[rVV10] NbHgI4 [C2/m]: mean density of states in a window of roughly ±0.2 eV centred on EF = 0.525 states/eV per atom, modulus of rigidity (Hill average) = 7.01 GPa, Hill-averaged Young's modulus = 17.64 GPa, VRH Poisson's ratio = 0.258
[DFT-r2SCAN] TiCr₅ [C2/m, #12], -0.8% biaxial strain parallel to (010): mean density of states in a window of roughly ±0.2 eV centred on EF = 0.611 states/eV per atom, energy difference ΔE with respect to the unstrained lattice = 1.758 meV atom⁻¹, average of the two in-plane principal stresses (tension taken as positive) = -2.829 GPa
[DFT-HSE06] AgCuGa₂ [I4̄m2, #119]: mean density of states in a window of roughly ±0.2 eV centred on EF = 0.287 states/eV per atom, average vF = 12.22 10⁵ m/s
[DFT-r2SCAN] Ca₃Al [P6̄m2, #187]: mean density of states in a window of roughly ±0.2 eV centred on EF = 1.050 states/eV per atom, average vF = 3.220 10⁵ m/s, isotropically averaged Drude plasma energy = 4.028 eV, free-carrier plasma energy in the ab plane = 4.393 eV, Drude ħω_p (c-axis component) = 3.173 eV, ⟨ρλ⟩ (orientational average) = 15.58 10⁻¹⁶ Ω m²
[PBEsol+SOC] Fe₂Pt₃Ni [C2/m, #12]: mean density of states in a window of roughly ±0.2 eV centred on EF = 0.931 states/eV per atom, maximum local spin moment = 3.054 Bohr magnetons, magnitude of the largest atomic orbital magnetic moment = 0.076 Bohr magnetons
[GAM] L12 TiRh₃: mean density of states in a window of roughly ±0.2 eV centred on EF = 1.021 states/eV per atom, average vF = 3.657 10⁵ m/s
[DFT-PBEsol] PtAl₃ [P2₁/m, #11]: mean density of states in a window of roughly ±0.2 eV centred on EF = 0.314 states/eV per atom
[r²SCAN+SOC] eta-AuSn₄ [Ccce, #68], +0.8% [001] uniaxial strain: mean density of states in a window of roughly ±0.2 eV centred on EF = 0.413 states/eV per atom, energy difference ΔE with respect to the unstrained lattice = 0.371 meV atom⁻¹, σ_uniaxial (tensile > 0) = 0.589 GPa
[DFT-PBEsol] Ni3CuAl4 [P4/mmm]: mean density of states in a window of roughly ±0.2 eV centred on EF = 0.315 states/eV per atom, modulus of rigidity (Hill average) = 70.57 GPa, Hill-averaged Young's modulus = 184.9 GPa, elastic constant C11 = 205.3 GPa, elastic constant C12 = 142.5 GPa, elastic constant C13 = 142.0 GPa
[DFT-PBEsol] TaSiGe [P4/nmm, #129]: mean density of states in a window of roughly ±0.2 eV centred on EF = 0.412 states/eV per atom, modulus of rigidity (Hill average) = 115.6 GPa, Hill-averaged Young's modulus = 283.2 GPa, elastic constant C11 = 249.2 GPa, elastic constant C12 = 119.9 GPa, elastic constant C13 = 120.5 GPa
[DFT (LDA)] MoVSe4 [P-6m2]: mean density of states in a window of roughly ±0.2 eV centred on EF = 0.512 states/eV per atom, spin polarisation in the vicinity of the Fermi level = -9.69 %, maximum local spin moment = 0.311 Bohr magnetons
[DFT-PBEsol] Au₂AgZn [P4/mmm, #123]: mean density of states in a window of roughly ±0.2 eV centred on EF = 0.272 states/eV per atom, average vF = 11.79 10⁵ m/s, modulus of rigidity (Hill average) = 26.67 GPa, Hill-averaged Young's modulus = 75.37 GPa, elastic constant C11 = 169.4 GPa, elastic constant C12 = 122.7 GPa
[DFT-HSE06] HfCuZn4 [P6/mmm], on the lattice of HfPdZn4: mean density of states in a window of roughly ±0.2 eV centred on EF = 0.343 states/eV per atom
[SCAN] Ni₇Ag [Fm3̄m, #225]: mean density of states in a window of roughly ±0.2 eV centred on EF = 1.136 states/eV per atom, spin polarisation in the vicinity of the Fermi level = -78.19 %, maximum local spin moment = 0.819 Bohr magnetons
[PBEsol+SOC] CaMn2Sn2 [I4/mmm]: mean density of states in a window of roughly ±0.2 eV centred on EF = 0.595 states/eV per atom, maximum local spin moment = 3.272 Bohr magnetons, magnitude of the largest atomic orbital magnetic moment = 0.025 Bohr magnetons
[DFT-r2SCAN] TiZrC [R3̄m, #166]: mean density of states in a window of roughly ±0.2 eV centred on EF = 0.589 states/eV per atom, isotropically averaged Drude plasma energy = 3.603 eV, free-carrier plasma energy in the ab plane = 3.996 eV, Drude ħω_p (c-axis component) = 2.645 eV, ⟨ρλ⟩ (orientational average) = 14.84 10⁻¹⁶ Ω m², in-plane ρλ product = 12.28 10⁻¹⁶ Ω m²
[DFT (LDA)] kotulskite (PdTe), -1.2% biaxial strain parallel to (101̄0): mean density of states in a window of roughly ±0.2 eV centred on EF = 0.498 states/eV per atom, average vF = 5.940 10⁵ m/s, energy difference ΔE with respect to the unstrained lattice = 2.441 meV atom⁻¹, average of the two in-plane principal stresses (tension taken as positive) = -1.615 GPa
[DFT-HSE06] orthorhombic RuB₂, (100) in-plane biaxial strain of +1%, no out-of-plane cell relaxation: mean density of states in a window of roughly ±0.2 eV centred on EF = 0.119 states/eV per atom, energy difference ΔE with respect to the unstrained lattice = 4.460 meV atom⁻¹, average of the two in-plane principal stresses (tension taken as positive) = 7.868 GPa
[WC] La₃SnO [Pm3̄m, #221], +1.6% biaxial strain parallel to (001): mean density of states in a window of roughly ±0.2 eV centred on EF = 1.058 states/eV per atom
[r²SCAN+rVV10] Hf₂VSe₄Te₂ [P3m1, #156], at the lattice parameters of Hf₂SnSe₄Te₂: mean density of states in a window of roughly ±0.2 eV centred on EF = 0.268 states/eV per atom, spin polarisation in the vicinity of the Fermi level = 70.96 %, maximum local spin moment = 1.667 Bohr magnetons
[PBEsol+SOC] TiMnTe₄ [P3̄m1, #164], 0.5 GPa: mean density of states in a window of roughly ±0.2 eV centred on EF = 0.656 states/eV per atom, maximum local spin moment = 2.992 Bohr magnetons, magnitude of the largest atomic orbital magnetic moment = 0.077 Bohr magnetons
[optPBE-vdW] Ti₂Al [P6̄2m, #189]: mean density of states in a window of roughly ±0.2 eV centred on EF = 0.738 states/eV per atom
[BLYP] Ta₂Nb₂CN [Pm, #6], at the lattice parameters of Ta₂V₂CN: mean density of states in a window of roughly ±0.2 eV centred on EF = 0.373 states/eV per atom
[HISS] RuPdSi₂ [Fm3̄m, #225]: mean density of states in a window of roughly ±0.2 eV centred on EF = 0.623 states/eV per atom, average vF = 5.295 10⁵ m/s, elastic constant C11 = 143.6 GPa, elastic constant C12 = 282.7 GPa, elastic constant C44 = 38.29 GPa
[DFT-PBEsol] CdSb2 [I4122], -0.75% biaxial strain in the (110) plane: mean density of states in a window of roughly ±0.2 eV centred on EF = 0.123 states/eV per atom, energy difference ΔE with respect to the unstrained lattice = 0.867 meV atom⁻¹, average of the two in-plane principal stresses (tension taken as positive) = -0.624 GPa
[DFT-r2SCAN] Al5P3NSb [R3m]: mean density of states in a window of roughly ±0.2 eV centred on EF = 0.092 states/eV per atom
[AM05] HfAgCu [I4mm]: mean density of states in a window of roughly ±0.2 eV centred on EF = 0.557 states/eV per atom, average vF = 2.713 10⁵ m/s
[MS1] CaZnAgIn [F4̄3m, #216]: mean density of states in a window of roughly ±0.2 eV centred on EF = 0.315 states/eV per atom, average vF = 9.454 10⁵ m/s
[MS-PBEl] W₄Rh [I4/m, #87]: mean density of states in a window of roughly ±0.2 eV centred on EF = 1.037 states/eV per atom
[DFT-r2SCAN] HgSn₂ZnTe₄ [C2/m, #12]: mean density of states in a window of roughly ±0.2 eV centred on EF = 0.386 states/eV per atom
[TM] Nb5Cu [P4/mmm]: mean density of states in a window of roughly ±0.2 eV centred on EF = 1.002 states/eV per atom
[PBEsol+D3(BJ)+SOC] MgGa [P6̄m2, #187]: mean density of states in a window of roughly ±0.2 eV centred on EF = 0.367 states/eV per atom, average vF = 12.26 10⁵ m/s